SrZnSi2N4 (space group I-4, No. 82) was studied in PBEsol, where its long-wavelength index of refraction (isotropic average) equals 2.397 and its linear birefringence (e-ray index minus o-ray index) equals -0.108.
Y3Au2In (space group P4/mmm, No. 123) (+1% (100) biaxial strain) was studied in r2SCAN, where its V/N equals 24.5 Å^3/atom.
GeBi2Se4 (space group R-3m, No. 166) was studied in HSE06, where its calculated E_g^dir equals 0.887 eV.
Within r2SCAN, Co6SiGe (space group Fm-3m, No. 225) is found to have a V/N of 11.3 Å^3/atom.
Ba4CdTe5 (space group I4/mmm, No. 139) was studied in r2SCAN, where its hole conductivity effective mass (directional harmonic mean) equals 0.651 m_0.
Within PBEsol, Cd2Zn2SSe3 (space group R3m, No. 160) is found to have an elastic stiffness constant C13 of 40.53 GPa, an elastic stiffness constant C33 of 109.2 GPa, an elastic stiffness constant C44 of 17.08 GPa, a Poisson's ratio (Hill) of 0.344, a polycrystalline longitudinal elastic wave velocity v_l of 4.008 km/s and a transverse elastic wave velocity in the polycrystal of 1.953 km/s.
CsRbLi2Hg2Se4 (space group Cmm2, No. 35) was studied in PBEsol, where its m_e* equals 0.36 m_0.
TlCoCl3 (space group P63/mmc) (-2.4% biaxial strain in the (10-10) plane) was studied in r2SCAN, where its largest local spin magnetic moment μ_spin equals 2.597 μB.